Q: What does PBEsol give for the (110) surface of Ga2PBi in I-42d (6.2 Å film) (remark: doubtful)?
A: The work function is 4.70 eV.

Q: What does SG4 give for the (11-20) surface of ScNi2Sb in P63/mmc (10.5 Å film)?
A: The work function is 4.15 eV.